formula  case  theory  remark  shortest adsorbate–surface C–Zr distance [angstrom]  largest C-F bond length change, adsorbed minus free molecule [angstrom]
CF2 adsorbed on the fluorinated m-ZrO2(-111) surface with a surface F density of 18.0 nm⁻²  molecular adsorption, coverage 0.75 nm⁻²  r2SCAN+rVV10  the surface is metastable, as it has a lower form  2.52  -0.028